Simulation summary

Task: estimate the HSE06 result for the HgMnRb$_{2}$Cl$_{6}$ (11$\bar{2}$0) surface (space group R$\bar{3}$) (10.9-Å-thick slab) (remark: not the ground state).
Answer: CBM depth below vacuum 3.80 eV

Task: estimate the HSE12s result for a (10$\bar{1}$0) slab of rubidium(I) oxide (Rb$_{2}$O) (approx. thickness 14 Å, Cs instead of the outermost Rb).
Answer: CBM depth below vacuum 1.26 eV

Q: What does LDA give for the (101) surface of PtSe (space group P42/m) (9.6 Å film)?
A: The CBM depth below vacuum is 5.33 eV.

Task: estimate the LDA result for the GaIn$_{2}$P$_{2}$Sb (100) surface (space group I$\bar{4}$m2) (10.5-Å-thick slab).
Answer: CBM depth below vacuum 4.37 eV